At the PBE level, EuBeSiO4 [No. 9] shows a formation energy of -2.88 eV per atom.
At the PBE level, CaCdPb [No. 189] shows a formation energy of -0.40 eV per atom.
At the r2SCAN level, NaTl-type KTl shows a formation energy of -0.15 eV per atom. Experimentally, KTl (Cmce) has a formation enthalpy of -13.5 kcal/mol (298 K).
At the r2SCAN level, Tm4SeS5 [P1] shows a formation energy of -2.35 eV per atom.
According to r2SCAN, LiRhZr2S6 [R-3] has a formation energy of -1.43 eV per atom.
At the PBE level, double perovskite Ba2NiWO6 shows a formation energy of -2.30 eV per atom.
According to r2SCAN, tetragonal SrZrO3 [No. 140] has a formation energy of -3.58 eV per atom. In the lab, SrZrO3 (Pnma) shows a formation enthalpy of -1767.3 kJ/mol (298 K).
At the HSE06 level, SnO2 [No. 44] shows a formation energy of -1.54 eV per atom. Experimentally, SnO2 (tetragonal, P42/mnm) has a formation enthalpy of -580.7 kJ/mol (298 K).
At the r2SCAN+U level, CoMnO3 [R3c] shows a formation energy of -1.60 eV per atom.
According to PBE, CsSbF6 [No. 225] has a formation energy of -2.56 eV per atom.
According to r2SCAN+rVV10, KAg2VS4 [No. 40] has a formation energy of -0.76 eV per atom.
According to r2SCAN+U, K3VF6 [No. 166] has a formation energy of -3.15 eV per atom. In the lab, K3VF6 (phase not stated) shows a formation enthalpy of -3026 kJ/mol (single crystal, 298 K).
According to r2SCAN, LuSe2 [No. 129] has a formation energy of -1.63 eV per atom.
At the r2SCAN level, TaWC2 [No. 166] shows a formation energy of -0.20 eV per atom.
At the r2SCAN level, ZrNbGe [No. 139] shows a formation energy of -0.78 eV per atom.
According to r2SCAN+U, Ac2NiFeO6 [No. 87] has a formation energy of -2.66 eV per atom.